[PW91] (11-20)-oriented rhombohedral Hg₂PBr surface (R3m), film 4.3 angstroms in thickness: VBM depth below vacuum = 5.88 eV
[DFT-PBEsol] tetragonal Ru₂NbTa (P4/mmm): bulk modulus B0 = 254 GPa